Computed values

According to HSE06 ΔSCF on r2SCAN geometries, an O atom (neighbours Zn at 2.02 Å (which has 3 O), In at 2.16 Å (5 O), In at 2.20 Å (6 O), In at 2.24 Å (6 O); 3.2 Å from the defect) at interstitial H (charge -1; as H on metal; nearest metals Zn at 1.6 Å, Zn at 1.7 Å, In at 2.9 Å, In at 3.3 Å and Zn at 3.6 Å) in In-Zn-O in the amorphous phase (In:Zn at. ratio 2:1) (remark: not checked against measurements; a learned potential made the glass; usually not the lowest form at this charge; includes a lasting rearrangement of the glass; without the cell's charged background, about 0.2 eV higher per unit of positive charge) has an oxygen 1s core-level binding energy minus its mean value in the film without defects of 0.26 eV.